At the DFT (PBEsol) level, NaCl-type CaSe(110) surface (6.3-Å-thick slab) shows an IP of 3.99 eV.
According to DFT (PBEsol), MgSiO3(100) surface (C2/m, No. 12) (12.6-Å-thick slab) has an IP of 7.73 eV.
According to DFT-LDA, an isolated sheet of Sb2SeTe2 (R3m, No. 160) (3-layer-thick film) (remark: doubtful) has an IP of 4.53 eV.
At the DFT (r2SCAN) level, the (11-20) surface of InAlPSb (R3m) (4.3 Å film) shows an IP of 5.55 eV.
According to MS2, an isolated sheet of BN has an IP of 5.90 eV.
According to DFT (PBEsol), the (11-20) surface of CuPt-ordered In2SbAs (R3m) (6.7 Å film) has an IP of 4.75 eV.
At the PBE0@PBE level, an isolated sheet of BiSb3Se2Te4 shows an IP of 5.48 eV.
According to DFT (r2SCAN), an isolated sheet of Bi5SbSe9 (remark: doubtful) has an IP of 5.95 eV.
At the DFT (PBEsol) level, CdHgSe2(11-20) surface (P3m1, No. 156) (6.5-Å-thick slab) shows an IP of 5.67 eV.
At the rVV10 level, PbSnSSe(11-20) surface (R3m, No. 160) (6.3-Å-thick slab) shows an IP of 4.38 eV.
At the hybrid DFT (HSE06) level, an isolated sheet of MgZnCl4 (P2/m, No. 10) (2-layer-thick film) shows an IP of 8.89 eV.
At the optB88-vdW level, an isolated sheet of GeSb2Se2Te2 (R3m, No. 160) (layer number N = 1) (remark: doubtful) shows an IP of 5.09 eV.
According to DFT (r2SCAN), an isolated sheet of Zn2PBr (R3m, No. 160) (layer number N = 1) (remark: doubtful) has an IP of 4.19 eV.
According to HSE06@PBE, BiSbSeTe2(010) surface (Cm, No. 8) (4.2-Å-thick slab) has an IP of 5.19 eV.
According to PW91, HfO2(100) surface (P4_2/nmc, No. 137) (10.8-Å-thick slab) has an IP of 6.03 eV.
According to PBE+D3, K5Cl3Br2(11-20) surface (R-3m, No. 166) (9.0-Å-thick slab) has an IP of 5.66 eV.